First-principles data

compound & space group & case & theory & remark & result \\
\hline
La4PSe3 & Cmmm & (201) surface, ending in La over La2PSe3 & r2SCAN+rVV10 & - & Δz of surface La (positive away from the slab center) -0.22 angstrom \\
(001) Zr$_2$CuNaF$_{11}$ surface & P$\bar{1}$, No. 2 & top layer half a plane of Na, then F & r2SCAN & - & Δz of surface Na (positive away from the slab center) -0.31 angstrom \\
(110) CrSr$_2$N$_3$ surface & P$\bar{1}$, No. 2 & top layer Sr, then 2 N & r2SCAN & The ionisation energy lies outside the usual range, so it may be wrong & Δz of surface Sr (positive away from the slab center) -0.14 angstrom \\
(001) In$_4$Sr$_4$Ba$_5$ surface & I4/m, No. 87 & top layer In4Sr4Ba5, then In4Sr4Ba5 & r2SCAN & - & Δz of surface In (positive away from the slab center) -0.21 angstrom; Δz of surface Sr (positive away from the slab center) -0.19 angstrom \\
(100) W$_3$Ba$_2$O$_{10}$ surface & C2/m, No. 12 & top layer half a plane of O, then O & r2SCAN+U & - & Δz of surface O (positive away from the slab center) 0.01 angstrom \\
(001) TaBa$_2$Li$_3$N$_4$ surface & C2/c, No. 15 & top layer Li, then BaN & r2SCAN & - & Δz of surface Li (positive away from the slab center) -0.24 angstrom \\
(101) ScO surface & Pmmn, No. 59 & top layer 2 O, then O & r2SCAN & - & Δz of surface O (positive away from the slab center) -0.11 angstrom \\
(01$\bar{1}$2) Co$_7$Nb$_6$ μ phase surface & - & top layer Nb$_2$Co$_2$, then Co & r2SCAN & - & Δz of surface Co (positive away from the slab center) -0.04 angstrom \\